Calculations on the Co(0001)/PtCoO2(11−20) interface with r2SCAN+rVV10 yield an ideal work of separation (W_sep) of 2.82 J/m2, a work of adhesion (capped at twice the metal surface energy) of 2.82 J/m2, a θc of 84 degrees and a film–substrate separation of 1.87 angstrom.